wurtzite gallium mononitride, defect pair of a Ga vacancy defect and Fe on the Ga site, charge -3, spin 5/2, about C1 symmetry, nucleus: Ga with 4 N at 1.92 to 1.96 Å, 3.2 Å from the atom with the most spin, the higher in isotropic coupling's size of 2 such by HSE06 hybrid DFT (remark: the isotropic part lacks core polarization) -> isotropic hf interaction constant a of ⁶⁹Ga 7.55 MHz, Ga-69 dipolar hyperfine constant A<sub>dip</sub> (A∥ = A<sub>iso</sub> + 2A_dip) 0.76 MHz